MoCoGa(110) surface (F-43m), 9.8 Å film by DFT-PBEsol => workfunction 4.53 eV
Nb<sub>3</sub>S<sub>4</sub> (P-3m1), Sb substituting for Nb (site 1 of 2), 1 in 12 by optB88-vdW (remark: doubtful: it includes the strain energy of another functional's geometry) => energy of substitution 4.62 eV